Within optB88-vdW, Na3As in Fm-3m (-1.5% [110] uniaxial strain, lateral dimensions fixed) is found to have a calculated smallest direct gap of 0.256 eV.